Computed values

Crystal  Symmetry  Method  Remark  Formation energy [eV atom⁻¹]
monoclinic AcLaS₂Se₂Tl₂  P2/m, #10  DFT-r2SCAN  -  -1.71
rhombohedral Cl₆Na₃Sc  R3̄, #148  DFT-PBEsol  -  -1.99
tetragonal InIr₂Sc₃  P4/mmm, #123  DFT-HSE06  -  -1.02
SrIrFeB2  I-4m2  DFT (LDA)  doubtful: it includes the strain energy of another functional's geometry  -0.39
NbVWSi6  Fmm2  DFT (LDA)  -  -0.48
tetragonal Cs₂H₄Mg  I4/mmm, #139  DFT-HSE06  -  -0.26
tetragonal Ge₃SiW₈  P422, #89  r²SCAN+SOC  -  0.25
hexagonal Hf₂N₆VZr₃  P6̄2m, #189  DFT-r2SCAN  -  -1.73